Simulation summary

[r2SCAN+rVV10 with HSE06 band edges] Fm-3m TiN(100) on R3m GeTe(11-20) (remark: this method failed a lab check: a barrier's change between two metals on one substrate): electron Schottky barrier = 0.260 eV
[DFT (r2SCAN)] Ta2N3Cl (#69): D_calc = 7.61 g/cm^3, formation energy ΔE_cp relative to the most competing phases = 223 meV/atom, atomisation energy per atom = 6.38 eV atom⁻¹, DOS(E_F) = 0.08 per eV per atom
[r2SCAN+rVV10 with HSE06 band edges] trigonal Si3N4(10-10) on a CuAlS2(101) substrate: VBO (Si3N4 relative to CuAlS2) = -0.329 eV, CBO (Si3N4 relative to CuAlS2) = 2.68 eV
[r2SCAN+rVV10] TiO2(101) [I41/amd]/HfSe2(0001): ideal work of separation (W_sep) = 0.286 J m-2, closest atomic contact across the interface = 2.87 angstrom, interface dipole = 0.128 eV
[r2SCAN+rVV10 with HSE06 band edges] Si(100) on a FeP2(101) substrate: VBO (Si relative to FeP2) = 0.0181 eV, CBO (Si relative to FeP2) = -0.480 eV
[r2SCAN+rVV10] F-43m ZnSe(100) on I-4 ZnIn2Se4(100), fit 2: ideal work of separation (W_sep) = 1.55 J m-2, closest atomic contact across the interface = 2.38 angstrom, interface dipole = 0.624 eV
[r2SCAN+rVV10 with HSE06 band edges] BaS(100) on a NaCl(100) substrate: VBO (BaS relative to NaCl) = 3.06 eV, CBO (BaS relative to NaCl) = -0.561 eV
[G0W0 with spin-orbit coupling] Mg4As2O9 (#165): calculated bandgap energy = 6.6 eV